Calculated properties

baddeleyite (zirconia), Bi on the Zr site, net spin 1 μB at charge 0 and 0 μB at charge -1
functional: DD-r2SCAN
remark: one charge is never the lowest (negative U); such values missed their lab check
emission bandwidth at 0 K for electron capture by a center of charge 0: 0.60 eV